| Crystal | Case | Method | Remark | Shortest bond from adsorbate H to surface Al [Å] | Shortest bond from adsorbate H to surface Ti [Å] |
|---|---|---|---|---|---|
| atomic H adsorbed on Al-terminated γ-TiAl(110) precovered with 11.0 Cl per nm² | slab area 1.37 × 10⁻¹⁴ cm² per cell | rev-vdW-DF2 | the surface itself rearranges; the layer rearranges into a lower form than its reference; the layer has a lower arrangement that the search missed; may include a further rebuilding of the surface; the layer is metastable | 1.86 | 1.87 |